{"compound": "Ir2Si", "space_group": "I4/mmm", "method": "r2SCAN", "computed band gap Eg [eV]": 0.0}
{"compound": "Cl3PbTl", "space_group": "Cmcm", "method": "an optimally tuned hybrid with spin-orbit coupling", "computed band gap Eg [eV]": 4.0}